Simulation summary

According to r2SCAN, CoNiCuAl₃(110) in P4mm (6.1-Å-thick slab) (remark: doubtful) has a work function of 4.79 eV.
At the MGGAC level, the (110) surface of PtPdCu2 in Fm-3m (8.4 Å film) shows a work function of 5.24 eV.
At the PBEsol level, Ti₄CrPd₃(110) in P4/mmm (8.3-Å-thick slab) shows a work function of 4.30 eV.
According to PBEsol, Ni₂AlP(010) in P2₁/c (5.4-Å-thick slab) has a work function of 4.86 eV.
According to HSE06, MgScAu₂Si₂(112̄0) in P6̄m2 (8.4-Å-thick slab) has a work function of 4.31 eV.
At the r2SCAN+rVV10 level, a free-standing 2D crystal of lithium hexachloroiridate(IV) in R3̄ (layer count 1) shows a work function of 7.15 eV.
At the PBEsol level, NbCuSn(010) in Pnma (5.8-Å-thick slab) shows a work function of 4.63 eV.
At the r2SCAN level, a (001)-oriented slab of Au₃In (film thickness ~10 Å) (remark: doubtful) shows a work function of 4.86 eV.
According to PBEsol, Ti₂Al₅(100) in C2/m (5.7-Å-thick slab) has a work function of 3.49 eV.
At the HSEsol level, BaNi₃Ga₂(100) in P1̄ (8.2-Å-thick slab) shows a work function of 2.85 eV.
At the HISS level, RhCo₂Pt(100) in I4̄m2 (5.5-Å-thick slab) shows a work function of 4.51 eV.
According to PBEsol, the (110) surface of Mg4ZrAg5 in P4/mmm (8.9 Å film) has a work function of 4.00 eV.
At the r2SCAN level, the (100) surface of Nb2TiMoC4 in I-4m2 (11.0 Å film) shows a work function of 3.74 eV.
According to r2SCAN+rVV10, CaNiSi₂(112̄0) in P6₃/mmc (5.8-Å-thick slab) has a work function of 3.88 eV.
According to r2SCAN, potassium perruthenate(001) in I4₁/a (12.6-Å-thick slab) has a work function of 5.28 eV.
At the r2SCAN level, a (100) film of AuCu2In4 (about 11 Å thick (on the ordered crystal's own axes), with Cd for the outermost In) shows a work function of 4.05 eV.
According to LDA, a (010)-oriented slab of Ta₂NbP (film thickness ~14 Å, plane indexed on the ordered lattice, Mo replacing the outermost Nb atoms) has a work function of 4.39 eV.
At the HSE06 level, the (010) surface of TiWNi2Si2 in P21/m (9.0 Å film) shows a work function of 4.69 eV.
According to HSE06, RhZnSn(110) in F4̄3m (4.3-Å-thick slab) has a work function of 4.48 eV.
At the LDA level, BaAg₂BSe₄(100) in I4̄2m (10.2-Å-thick slab) shows a work function of 5.26 eV.
According to PBEsol, a (001)-oriented slab of CuSn₂ (thickness ≈ 12 Å, In substituted for the outermost Sn) has a work function of 4.26 eV.
According to r2SCAN, a (001)-oriented slab of SrPd₄Bi₂ (film thickness ~11 Å, plane indexed on the ordered lattice) has a work function of 3.87 eV.
According to PBEsol, Gd₂AgZn(110) in P4/mmm (7.6-Å-thick slab) has a work function of 3.33 eV.
At the r2SCAN level, molybdenum diphosphide(100) in Cmc2₁ (7.8-Å-thick slab) shows a work function of 4.27 eV.